Computed values

compound & symmetry & system & method & remark & electron effective mass m* [m0] \\
\hline
ScGaB$_2$N$_4$ & No. 111 & uniaxial strain ∥ [110]: +0.8% & SCAN & - & 1.04 \\
MgCdCu$_4$Si$_2$Se$_8$ & No. 6 & (001) in-plane biaxial strain of -1% & DFT-PBEsol & - & 0.10 \\
RuIn3 & P42/mnm & +3% uniaxial strain along [001] & DFT-PBEsol & doubtful: the gap is so narrow that the bands may be inverted & 0.67 \\
Na3Li3Bi2 & P3m1 & - & DFT-r2SCAN & - & 0.08 \\
Al$_8$Te$_2$Se$_3$S$_3$ & No. 8 & (100) in-plane biaxial strain of -1.5% & rev-vdW-DF2 & - & 0.46 \\
KLiBi$_2$O$_6$ & No. 155 & same cell size and shape as KLiNb$_2$O$_6$ & DFT-PBEsol & - & 0.67 \\
InAl$_2$BN$_4$ & No. 6 & - & DFT-PBE & - & 0.27 \\
SiGe$_3$O$_8$ & No. 5 & uniaxial strain ∥ [010]: -2% & GLLB-SC & - & 0.56 \\
Ba$_3$SnTi$_2$O$_9$ & No. 123 & uniaxial strain ∥ [001]: +1.6% & DFT-PBE & - & 0.66 \\
K$_2$CuSb & No. 63 & (001) in-plane biaxial strain of +2% & DFT-r2SCAN & - & 0.42 \\
TiSiO4 & Cmmm & - & DFT (LDA) & - & 0.78 \\
Ca$_2$TiSnO$_6$ & No. 123 & at p = 12 GPa & GLLB-SC & doubtful & 0.79 \\